* α-Ti (P6_3/mmc), +0.5% uniaxial deformation along [1-100]: PET-OMAD-S (machine-learned potential) lowest optical phonon frequency at Γ (imaginary shown as negative) 127.2 cm-1
* VSnS4 (P2/m): PBE+D3(BJ) density of states within about 0.2 eV of the Fermi energy 0.446 states/eV per atom, spin polarisation near the Fermi level 58.80 %, largest local spin magnetic moment μ_spin 0.798 μ_B